r²SCAN-D4//ωB97X-D3(BJ) predicts that cleavage of the Ti(NH3)–F bond in gas-phase TiF(NH3) (remark: not checked against measurements; a ground state's spin is unsure) has an energy required to break the bond at T = 0 K of 6.61 eV. scalar-relativistic r²SCAN predicts that an isolated pair of neutral F and Ba atoms (lowest electronic state found, positive if the Ba end is positive) has a μ at 0.5 Å separation of 0.23 D, a μ at 0.6 Å separation of 3.96 D, a μ at 0.7 Å separation of 4.58 D, a μ at 0.8 Å separation of 2.23 D, a μ at 0.9 Å separation of 0.30 D and a μ at 1 Å separation of -0.87 D. r²SCAN+rVV10 gives toluene adsorbed on bare Cu(111) (coverage 1.14 per nm², intact) a minimum C-Cu distance between adsorbate C and surface Cu of 2.52 Å and a largest C-C bond length change upon adsorption of 0.010 Å. r²SCAN ΔSCF on r²SCAN+rVV10 geometries predicts that an S atom (in C2H5S; bonded to C, and to Ga of the surface) of reacted EtSH (split into C2H5S (on Ga) and H (on N)) on pristine GaN(10-10) (adsorbed at a surface density of 1.01 × 10¹⁴ per cm²) (remark: not checked against measurements; other products may be lower) has a S 2p3/2 XPS chemical shift with respect to gaseous ethanethiol (S bonded to H and C) of -2.66 eV, an initial-state part of the S 2p3/2 shift (relative to S bonded to H and C in gaseous EtSH) of -0.48 eV and a final-state (screening) part of the S 2p3/2 shift (relative to S bonded to H and C in gaseous EtSH) of -2.18 eV. DFT (r2SCAN) gives the recoil ejection of Cl from the surface of bare buckled-dimer Si(100)-p(2×2) + Cl (3.4 nm⁻²) (Cl recoil perpendicular to and away from the surface, outermost site, 1 Cl–Si surface bond, cell area 1.18 nm², 0 K) (remark: Bader's method divides the host's own bonds unreliably) a mean Bader charge on the bonded Si neighbors before the kick of 0.73 e. r²SCAN+rVV10 predicts that the reaction HfCp(NMe2)3 → Hf(C5H5)(NMe2)2* + NMe2* (opening one of the surface's Si-N bonds; HfCp(NMe2)3 = (cyclopentadienyl)tris(dimethylamido)hafnium) on amorphous Si3N4 bearing 4.3 fluorine atoms and 4.3 NH groups per square nanometer (lateral cell area: 1.16 nm²) (remark: crowded by its periodic images; one patch of a glass that a learned potential made; the saddle covers only part of the step; the slab has a lower form) has a d_TS(Hf–N) of the bond formed in the reaction of 2.15 Å, a d_TS(N–Si) of the bond formed in the reaction of 1.75 Å, a d_TS(Hf–N) of the bond cleaved in the reaction of 3.80 Å, a d_TS(N–Si) of the bond cleaved in the reaction of 2.49 Å and a lower bound on the imaginary frequency along the reaction coordinate at the transition state of 72 cm-1. HISS gives a Si dangling bond (backed by three Si, a centre of the Pb family) near the interface of HfO2/SiO2 on Si(110) (0.9 Å into the Si from interface 4, the lower (110) face of Si against SiO2) (remark: one site in one model; the same calculation in HSE06 failed its lab check) an energy of the +1/0 charge transition level above the valence-band maximum of silicon of 0.29 eV and an energy of the 0/-1 charge transition level above the valence-band maximum of silicon of 1.38 eV. r²SCAN with HSE06 band edges predicts that a substitutional F impurity at the P site in zinc-blende aluminum phosphide (chemical potentials referenced to the elemental phases) (remark: not checked against measurements) has a formation energy with the Fermi level at midgap of -1.01 eV and an energetically most favorable charge state, Fermi level halfway between VBM and CBM of 2 e. DFT (LDA) gives Sc-doped wurtzite GaN with Sc on 50% of cation sites ((0001) film, ε_xx = ε_yy = -2%, single SQS cell (Ga24Sc24N48), single ferroelectric domain) (remark: not checked against measurements) an elastic tensor component C11 of 277 GPa, an elastic tensor component C12 of 162 GPa, an elastic tensor component C13 of 141 GPa, an elastic tensor component C33 of 192 GPa and an elastic tensor component C44 of 68 GPa. r²SCAN ΔSCF on r²SCAN+rVV10 geometries predicts that a Hf atom (in Cl3Hf; bonded to 3 Cl, and to 3 O of the surface) of the adsorbed product of the step O-H* + HfCl4 → O-HfCl3* + HCl on hydroxylated monoclinic HfO2(-111), with 2.3 terminal OH and 2.3 bridging OH per nm² (coverage 0.76 per nm²) (remark: its lab check passed, but had no case like this; its calibration, in a metal, may not carry over; the product may have lower forms; less sure for a transition metal in a compound) has a Hf 4f7/2 binding energy (referenced to the vacuum level of the adsorbate-free surface, calibrated to one measured line) of 21.97 eV. ωB97M-V/SMD//B3LYP-D4 predicts that the oxidation of the Ge-H bond in the SiGe cluster model GeH(SiH3)F-H by aqueous peracetic acid (multistep oxidation in 1 M etchant with 3 extra explicit solvent waters) (remark: this method missed its lab check) has a free energy of the pre-reaction complex with respect to the isolated reactants at 25 °C of 20.5 kJ mol⁻¹, a G(adduct intermediate) − G(separated reactants) at 25 °C of 18.3 kJ mol⁻¹ and a G(product complex) − G(separated reactants) at 25 °C of -365.8 kJ mol⁻¹. rev-vdW-DF2//r²SCAN+rVV10 gives the reaction Ga* + F* + Hdmae(g) → Ga(dmae)* + HF(g) (dmae = 2-dimethylaminoethoxide) at a top Ga atom (originally bonded to 3 F and 2 O) on fluorinated β-phase Ga2O3(010) with 11.6 F per square nanometre (lateral cell area of 1.37 nm²) (remark: not checked against measurements; the surface is metastable, as it has a lower form) an energy of reaction for ligand uptake of -1.50 eV.